Computed values

wurtzite AlN (space group No. 186), potassium dopant on an aluminum site, charge -1, spin 1/2, about Cs symmetry, nucleus: N with 3 Al at 1.88 to 1.91 Å and 1 K at 2.29 Å, with the most spin by PBEsol on HSE06 geometries -> isotropic ¹⁴N hyperfine coupling a 15.1 MHz, axial ¹⁴N hyperfine coupling b (A∥ = a + 2b) 28.2 MHz, quadrupole coupling eQVzz/h of ¹⁴N 3.40 MHz, net spin on the atom (in its Voronoi cell) 0.594 electrons